Simulation summary

formula & symmetry & system & theory & remark & result \\
\hline
anatase TiO2 & I41/amd & Ni on Ti's site, net spin 0 μB at charge 0 and 1 μB at charge -1 & HSE06 & the same atoms are lower as another defect; from an extrapolated curve; such barriers missed their lab check, and real ones can be far lower & classical capture barrier from the configuration-coordinate curves (electron capture at charge 0) 0.64 eV \\
wurtzite ZnO & P63mc & Os on Zn's site, net spin 1 μB at charge +3 and 0 μB at charge +2 & HISS & such barriers missed their lab check, and real ones can be far lower & classical capture barrier from the configuration-coordinate curves (electron capture at charge +3) 0.36 eV; Marcus capture barrier (electron capture at charge +3) 0.38 eV; Marcus capture barrier (hole capture at charge +2) 0.03 eV \\
ordered Hf0.5Zr0.5O2 & Pc & scandium at the hafnium position, spin state with total moment 2 μB for defect charge +1 and 1 μB for defect charge 0 & DD-r²SCAN & the same atoms are lower as another defect; the host also self-traps holes; from an extrapolated curve; such barriers missed their lab check, and real ones can be far lower & classical capture barrier from the configuration-coordinate curves (hole capture at charge 0) 0.02 eV; Marcus capture barrier (hole capture at charge 0) 0.02 eV \\
4H-SiC & P6_3mc & phosphorus at the carbon position adjacent to titanium at the silicon position, on the quasi-cubic site of C and the quasi-cubic site of Si, net spin 0 μB at charge +1 and 1 μB at charge 0 & DD-r²SCAN & from an extrapolated curve; such barriers missed their lab check, and real ones can be far lower & classical capture barrier from the configuration-coordinate curves (electron capture at charge +1) 0.28 eV \\
m-HfO2 & - & tungsten interstitial defect, spin state with total moment 1 μB for defect charge +1 and 0 μB for defect charge 0 & DD-r²SCAN & the spin is unsure; such barriers missed their lab check, and real ones can be far lower & classical capture barrier from the configuration-coordinate curves (electron capture at charge +1) 0.18 eV; Marcus capture barrier (electron capture at charge +1) 0.12 eV \\
wurtzite AlN & P6_3mc & sulfur at the nitrogen position adjacent to an aluminum monovacancy, spin state with total moment 1 μB for defect charge -1 and 0 μB for defect charge -2 & HSE06 & the carrier changes its orbital on the way; such barriers missed their lab check, and real ones can be far lower & classical capture barrier from the configuration-coordinate curves (electron capture at charge -1) 1.65 eV; Marcus capture barrier (electron capture at charge -1) 1.78 eV; Marcus capture barrier (hole capture at charge -2) 0.93 eV \\
diamond cubic Si & - & carbon interstitial defect adjacent to a fluorine interstitial defect, spin state with total moment 1 μB for defect charge 0 and 0 μB for defect charge -1 & r2SCAN & such barriers missed their lab check, and real ones can be far lower & classical capture barrier from the configuration-coordinate curves (electron capture at charge 0) 0.11 eV; Marcus capture barrier (electron capture at charge 0) 0.10 eV; Marcus capture barrier (hole capture at charge -1) 0.55 eV \\
wurtzite GaN & P6_3mc & lithium at the gallium position adjacent to zinc at the gallium position, spin state with total moment 1 μB for defect charge -2 and 0 μB for defect charge -3 & HISS & the pair isn't bound at some charges; from an extrapolated curve; such barriers missed their lab check, and real ones can be far lower & classical capture barrier from the configuration-coordinate curves (hole capture at charge -3) 1.60 eV \\
β-Ga2O3 & C2/m & molybdenum at the gallium position, 6-fold O-coordinated Ga site, mean distance 2.00 Å, total magnetic moment 0 μB for q = +3 and 1 μB for q = +2, metastable configuration for q = +3 & HSE06 & from an extrapolated curve; such barriers missed their lab check, and real ones can be far lower & classical capture barrier from the configuration-coordinate curves (electron capture at charge +3) 0.89 eV \\
beta-Si3N4 & P6_3/m & titanium at the silicon position adjacent to a hydrogen interstitial defect, M_tot = 1 μ_B at q = 0, M_tot = 0 μ_B at q = -1, metastable state at q = 0 & HSE06 & a lower electronic state was found; one vibration describes it poorly; from an extrapolated curve; such barriers missed their lab check, and real ones can be far lower & classical capture barrier from the configuration-coordinate curves (hole capture at charge -1) 0.03 eV \\